Calculated properties

Formula	Space group	System	Method	Remark	Result
carbon	Fd-3m, no. 227	H_{C}, net charge +1, off-centre H in the optimised geometry	HSE06	from a small supercell, whose images affect the defect strongly	shortest H–C distance among the neighbors of H and of its initial site 1.05 Å; H–C stretching force constant for the nearest C among the neighbors of H and of its initial site 35.6 eV/Å²; length of each of the 2nd through 4th shortest H–C contacts, counting neighbors of H and of its unrelaxed position 1.99 Å; k_stretch(H–C) for the 2nd–4th closest C to H among those adjacent to it or to its initial site 1.4 eV/Å²
4H-silicon carbide	P63mc, no. 186	H_{i}, 4H polytype, charge state +1	PBEsol	rough, as it relaxed to another structure than r2SCAN's; that move may be an artifact of one k-point; rough, as its distortion may be an artifact of one k-point	shortest H–C interatomic distance 1.14 Å; interatomic separation r(H-Si) for the 2 Si atoms closest to H 1.88 Å; distance from H to each of its 2nd to 3rd closest C neighbors 2.14 Å; d(H–Si) for the 3rd nearest Si atom 2.18 Å; distance between H and its 4th closest C neighbour 2.44 Å